First-principles data

formula	symmetry	functional	result	experiment
tetragonal Ra3TiO5	No. 140	r2SCAN shifted to the HSE06 gap	refractive index perpendicular to the c axis at 589 nm 1.99; refractive index along the c axis at 589 nm 2.00	-
tetragonal GdBi2O4F	No. 123	r2SCAN shifted to the HSE06 gap	refractive index perpendicular to the c axis at 589 nm 2.20; refractive index along the c axis at 589 nm 2.25	-
triclinic ZnIn2Te3Se	No. 1	r2SCAN+rVV10 shifted to the HSE06 gap	refractive index at 589 nm for light polarized at 54° to a 3.27; n (λ = 589 nm, E at 8° to c) 3.40; refractive index at 589 nm in a direction 39° from the b axis 3.45	-
triclinic Cu7V6O19	No. 2	r2SCAN+U shifted to the HSE06 gap	refractive index at 589 nm in a direction 23° from the b axis 3.89; refractive index at 589 nm for light polarized at 32° to a 3.94; n (λ = 589 nm, E at 45° to c) 4.63	-
tetragonal Cd2PAt	No. 122	r2SCAN+rVV10 shifted to the HSE06 gap	refractive index perpendicular to the c axis at 589 nm 2.91; refractive index along the c axis at 589 nm 2.95	-
monoclinic Rb2ZnSbH	No. 11	r2SCAN+rVV10 shifted to the HSE06 gap	refractive index along c* at a wavelength of 589 nm 2.52; refractive index along the a axis at 589 nm 2.55; index of refraction along b at a wavelength of 589 nm 3.66	-
hexagonal Pb5V3O12Cl	No. 176	r2SCAN shifted to the HSE06 gap	refractive index perpendicular to the c axis at 589 nm 2.29; refractive index along the c axis at 589 nm 2.27	refractive index = 2.416 (apatite, at 589 nm, in the basal plane), refractive index = 2.299 (vanadinite, at 589 nm, along c)
monoclinic Na2USnCl8	No. 10	r2SCAN+U shifted to the HSE06 gap	refractive index at 589 nm for light polarized at 37° to a 1.76; n (λ = 589 nm, E at 39° to c) 1.86; index of refraction along b at a wavelength of 589 nm 1.90	-
rhombohedral CeZrV2O6	No. 146	r2SCAN+U shifted to the HSE06 gap	refractive index perpendicular to the c axis at 589 nm 2.51; refractive index along the c axis at 589 nm 1.94	-
PbV2O6	C2/m	r2SCAN+rVV10 shifted to the HSE06 gap	index of refraction along b at a wavelength of 589 nm 2.30; n (λ = 589 nm, E at 5° to c) 2.34; 589 nm index of refraction with vibration direction approximately normal to (100) 2.57	-
orthorhombic Cs2CdGeS4	No. 70	r2SCAN+rVV10 shifted to the HSE06 gap	refractive index along the a axis at 589 nm 2.15; index of refraction along b at a wavelength of 589 nm 2.03; refractive index along the c axis at 589 nm 2.02	-
K2Eu2BiSb	P4mm	r2SCAN+rVV10 shifted to the HSE06 gap	refractive index perpendicular to the c axis at 589 nm 2.17; refractive index along the c axis at 589 nm 2.46	-
monoclinic VOF	No. 10	r2SCAN+U shifted to the HSE06 gap	refractive index at 589 nm for light polarized at 36° to a 2.20; index of refraction along b at a wavelength of 589 nm 2.56; n (λ = 589 nm, E at 37° to c) 3.54	-
CsRb2GaAs2	Ibam	r2SCAN+rVV10 shifted to the HSE06 gap	refractive index along the a axis at 589 nm 2.76; index of refraction along b at a wavelength of 589 nm 2.88; refractive index along the c axis at 589 nm 3.22	-
tetragonal CdFeCl4	No. 82	r2SCAN+U+rVV10 shifted to the HSE06 gap	refractive index perpendicular to the c axis at 589 nm 1.81; refractive index along the c axis at 589 nm 1.82	-
Sn2S3	P21/m	r2SCAN+rVV10 shifted to the HSE06 gap	n (λ = 589 nm, E at 20° to c) 3.28; refractive index at 589 nm for light polarized at 28° to a 3.65; index of refraction along b at a wavelength of 589 nm 4.33	-
orthorhombic LiLa2HO3	No. 71	r2SCAN shifted to the HSE06 gap	refractive index along the a axis at 589 nm 2.19; index of refraction along b at a wavelength of 589 nm 2.14; refractive index along the c axis at 589 nm 2.26	-
rhombohedral BaSrCr2O8	No. 148	r2SCAN shifted to the HSE06 gap	refractive index perpendicular to the c axis at 589 nm 2.07; refractive index along the c axis at 589 nm 2.05	-
C16H28N10NiO10	P-1	r2SCAN+rVV10 shifted to the HSE06 gap	refractive index at 589 nm for light polarized at 20° to a 1.58; refractive index at 589 nm in a direction 45° from the b axis 1.69; refractive index n for 589 nm light polarised in a different direction, also at 45° to [010] 1.73	-
Fe(TeO3)F	P21/c	r2SCAN+U shifted to the HSE06 gap	index of refraction along b at a wavelength of 589 nm 2.02; 589 nm index of refraction with vibration direction approximately normal to (100) 2.12; n (λ = 589 nm, E at 4° to c) 2.19	-
orthorhombic Ca5As2OS	No. 36	r2SCAN shifted to the HSE06 gap	refractive index along the a axis at 589 nm 2.92; index of refraction along b at a wavelength of 589 nm 2.74; refractive index along the c axis at 589 nm 2.86	-
tetragonal Mn2ZrSe4	No. 91	r2SCAN shifted to the HSE06 gap	refractive index perpendicular to the c axis at 589 nm 3.47; refractive index along the c axis at 589 nm 3.37	-
Ba2SnVO6	I4/mmm	r2SCAN+U shifted to the HSE06 gap	refractive index perpendicular to the c axis at 589 nm 2.12; refractive index along the c axis at 589 nm 2.26	-
orthorhombic GeS2F12	No. 58	r2SCAN+rVV10 shifted to the HSE06 gap	refractive index along the a axis at 589 nm 1.47; index of refraction along b at a wavelength of 589 nm 1.49; refractive index along the c axis at 589 nm 1.52	-
monoclinic C13H21NO2S2	No. 4	r2SCAN+rVV10 shifted to the HSE06 gap	index of refraction along b at a wavelength of 589 nm 1.66; refractive index at 589 nm for light polarized at 7° to a 1.73; 589 nm index of refraction with vibration direction nearly normal to (001) 1.78	-
triclinic C10H30N4NiO6	No. 2	r2SCAN+rVV10 shifted to the HSE06 gap	refractive index at 589 nm in a direction 41° from the b axis 1.54; n (λ = 589 nm, E at 26° to c) 1.58; 589 nm index of refraction with vibration direction approximately normal to (100) 1.62	-
trigonal CsMn2GeCl8	No. 147	r2SCAN+U+rVV10 shifted to the HSE06 gap	refractive index perpendicular to the c axis at 589 nm 2.12; refractive index along the c axis at 589 nm 2.57	-
monoclinic Cs2Cu2CdBr6	No. 12	r2SCAN+rVV10 shifted to the HSE06 gap	589 nm index of refraction with vibration direction nearly normal to (001) 2.05; index of refraction along b at a wavelength of 589 nm 2.21; refractive index at 589 nm for light polarized at 5° to a 2.25	-
monoclinic YSb3Se6	No. 11	r2SCAN+rVV10 shifted to the HSE06 gap	refractive index at 589 nm for light polarized at 16° to a 3.93; n (λ = 589 nm, E at 27° to c) 4.15; index of refraction along b at a wavelength of 589 nm 4.20	-
trigonal Ba3CaTc2N6	No. 164	r2SCAN shifted to the HSE06 gap	refractive index perpendicular to the c axis at 589 nm 2.67; refractive index along the c axis at 589 nm 2.50	-
YAcPuO6	P-31c	r2SCAN shifted to the HSE06 gap	refractive index perpendicular to the c axis at 589 nm 2.14; refractive index along the c axis at 589 nm 1.97	-
monoclinic Cs4RuO5	No. 5	r2SCAN shifted to the HSE06 gap	index of refraction along b at a wavelength of 589 nm 1.93; refractive index at 589 nm for light polarized at 58° to a 1.97; n (λ = 589 nm, E at 19° to c) 2.16	-